{"formula": "CsThIr3Si3", "sg": "P4/nmm", "case": "(001) surface", "xc": "r2SCAN+rVV10", "work function Φ [eV]": 2.12}
{"formula": "Ti2MoTe2S4(0001)", "sg": "R-3m", "xc": "r2SCAN+rVV10", "work function Φ [eV]": 5.85}
{"formula": "ErCuZn2O4", "sg": "P-3m1", "xc": "r2SCAN meta-GGA", "incompressibility [GPa]": 138}
{"formula": "Cr2VMo2O12", "sg": "Pbcn", "case": "(100) surface", "xc": "r2SCAN meta-GGA", "work function Φ [eV]": 7.09}
{"formula": "Hf4GaGe(312)", "sg": "I422", "xc": "r2SCAN meta-GGA", "surface energy [J/m2]": 2.11}
{"formula": "Ba3SrIn2Ta2O12", "sg": "Pn-3m", "xc": "r2SCAN meta-GGA", "net magnetic moment μ [μ_B/atom]": 0.00}
{"formula": "Ca23InPaW7O48", "sg": "P-1", "xc": "r2SCANh", "formation energy with respect to competing phases [meV atom⁻¹]": 20}
{"formula": "Ni8Zn3Ga3Sn10", "sg": "P2", "xc": "r2SCAN meta-GGA", "volumetric mass density [g/cm^3]": 8.20, "formation energy with respect to competing phases [meV atom⁻¹]": 111, "cohesive energy of the solid [eV per atom]": 3.55, "total density of states (TDOS) at EF [per eV per atom]": 0.35}
{"formula": "Zr4AlPb2N2", "sg": "P63/mmc", "xc": "r2SCAN meta-GGA", "heat of formation [eV per atom]": -0.99}
{"formula": "NaCaHO", "sg": "P21/m", "xc": "HSE06 hybrid DFT", "calculated direct gap Eg^dir [eV]": 5.22}
{"formula": "Zr3PS4", "sg": "R-3m", "xc": "r2SCAN meta-GGA", "V/N [Å3/atom]": 22.6}
{"formula": "Mg2AlSbO6", "sg": "R3", "xc": "r2SCAN meta-GGA", "net magnetic moment μ [μ_B/atom]": 0.00}
{"formula": "Cd(OH)Cl", "sg": "P63mc", "xc": "derived from HSE06, and from the study of self-trapping (r2SCAN+rVV10, with the carrier's self-interaction removed)", "calculated band gap Eg less the depth of the STH state [eV]": 1.96}
{"formula": "LiInO2", "sg": "C2/m", "xc": "r2SCAN meta-GGA", "G-modulus [GPa]": 65, "Young modulus [GPa]": 165}
{"formula": "Pd19Ga2Te30Br6", "sg": "P-1", "case": "(001) surface", "xc": "r2SCAN+rVV10", "surface energy [J/m2]": 0.11}
{"formula": "MgCdPtO4", "sg": "Cc", "xc": "HSE06 hybrid DFT", "calculated band gap [eV]": 2.99}